trigonal Mn2SeTe [P3m1] was studied in MACE-MPA-0 (machine-learned potential) (remark: not the ground state), where its shear modulus (Hill average) equals 13.72 GPa, its Young's modulus (Hill average) equals 36.81 GPa, its elastic constant C11 equals 57.56 GPa, its elastic constant C12 equals 28.49 GPa, its elastic constant C13 equals 27.16 GPa and its elastic constant C33 equals 66.93 GPa.
tetragonal Ni3Co [I4/mmm] was studied in EAM (force field) (remark: without LO-TO splitting), where its highest zone-center phonon frequency equals 319 cm-1.
monoclinic ScBr2I [C2/m] was studied in MACE-MPA-0+D3(BJ) (machine-learned potential), where its shear modulus (Hill average) equals 7.40 GPa, its Young's modulus (Hill average) equals 18.53 GPa and its Poisson's ratio (Hill average) equals 0.252.
cubic barium zinc tungstate [Fm-3m] was studied in PBEsol, where its onset of strong absorption (10 per μm) equals 3.367 eV, its reflectance at 589 nm equals 18.50 %, its refractive index at 589 nm equals 2.509, its extinction coefficient at 589 nm equals 0.000, its refractive index at 193 nm equals 2.244 and its extinction coefficient at 193 nm equals 0.851.
Within r2SCAN, hexagonal ZrCuLa3S7 [P63] ((10-10) biaxial strain, ε = -1.2%) is found to have a hole mass (harmonic mean over directions) of 1.504 m_e, an energy relative to the unstrained cell of 1.833 meV/atom and a mean in-plane stress, positive in tension of -1.022 GPa.
Within HSE06, monoclinic HfCa3Sr3O8 [C2/m] is found to have a lattice constant a of 9.847 Å, a lattice constant b of 9.855 Å, a lattice constant c of 6.904 Å, a density of 4.780 g/cm³, a mean distance to the nearest neighbour of 2.288 Å and a β of the conventional cell of 134.3 °.
Within MACE-MPA-0 (machine-learned potential), orthorhombic Au3Zr [Pmmn] ((010) biaxial strain, ε = +3%) is found to have a volume of 19 Å³/atom.
Within PBEsol, tetragonal Ta8Si [I4/mmm] is found to have a volume of 17 Å³/atom.
monoclinic IrPtW2Mo3Ti [Pm] was studied in HSE06, where its volume equals 15 Å³/atom.
monoclinic Pb2BaCs2Te4 [C2/m] (+3.6% shear deformation between [001] and [010]) was studied in PET-OMat-S (machine-learned potential), where its energy relative to the unstrained cell equals 0.885 meV/atom and its shear stress equals 0.169 GPa.
triclinic Au2VNb3 [P-1] was studied in MS-B86bl (remark: doubtful: it includes the strain energy of another functional's geometry), where its formation energy equals -0.2 eV/atom.
Within PBEsol, CoNiAl3 [Imm2] (-0.5% biaxial strain in the (100) plane) is found to have a density of states within about 0.2 eV of the Fermi level of 0.596 states/eV per atom, an energy relative to the unstrained cell of 0.573 meV/atom and a mean in-plane stress, positive in tension of -1.336 GPa.
Within PBEsol, V2GaS4 [I41/amd] (+1% uniaxial strain along [110]) is found to have a volume of 18 Å³/atom.
WMo3 [P2/m] was studied in EAM (force field), where its shear modulus (Hill average) equals 132.6 GPa, its Young's modulus (Hill average) equals 344.9 GPa, its Poisson's ratio (Hill average) equals 0.301, its longitudinal speed of sound in a polycrystal equals 6.118 km/s, its transverse speed of sound in a polycrystal equals 3.265 km/s and its elastic Debye temperature equals 433.2 K.
Within TPSS, C10H24Cu2N4O8 [P-1] (at 4 GPa) (remark: not the ground state; doubtful) is found to have a hole mass (harmonic mean over directions) of 3.192 m_e.
triclinic C8H5ClN4 [P-1] ((001) biaxial strain, ε = +1%) was studied in rVV10 (remark: doubtful), where its mean electron effective mass equals 2.21 m_e.
cubic AlRu7 [Fm-3m] (+6.75% shear deformation between [110] and [001]) was studied in N12, where its calculated band gap equals 0.0 eV.
Within RS-DDH, monoclinic C6H6INO [P21] (under 1 GPa) is found to have a calculated smallest direct gap of 5.703 eV.
Ir3Cd7 [Im-3m] was studied in r2SCAN, where its density equals 10.76 g/cm³, its mean distance to the nearest neighbour equals 2.759 Å, its lattice constant a equals 9.441 Å and its mean distance from the Cd site to its first shell of neighbours equals 2.850 Å.
Within PET-OMAD-S (machine-learned potential), triclinic Pb2Cd2SbPAs2 [P1] is found to have a shear modulus (Hill average) of 15.76 GPa, a Young's modulus (Hill average) of 42.06 GPa, a Poisson's ratio (Hill average) of 0.335, a longitudinal speed of sound in a polycrystal of 3.122 km/s, a transverse speed of sound in a polycrystal of 1.556 km/s and an elastic Debye temperature of 167.2 K.
antifluorite magnesium silicide (+2.4% axial strain in the [111] direction) was studied in r2SCAN, where its calculated smallest direct gap equals 2.197 eV. Experimentally, unstrained Mg2Si (fluorite, Fm-3m) has a smallest direct gap of 2.1 eV (Γ15 to Γ1 transition, from optical spectra).
trigonal MoCuF6 [P-3] was studied in r2SCAN (remark: doubtful), where its net magnetic moment equals 0.2 μB/atom.
VMoS2Se2 [R3m] (-1.6% biaxial strain in the (0001) plane) was studied in rev-vdW-DF2, where its density of states within about 0.2 eV of the Fermi level equals 0.295 states/eV per atom, its spin polarisation near the Fermi level equals -25.84 %, its largest spin moment on one atom equals 0.690 μB, its energy relative to the unstrained cell equals 6.727 meV/atom and its mean in-plane stress, positive in tension equals -3.604 GPa.
rhombohedral Hg7Se6Te [R3m] (under 1.5 GPa) was studied in MACE-MPA-0+D3(BJ) (machine-learned potential), where its volume equals 30 Å³/atom.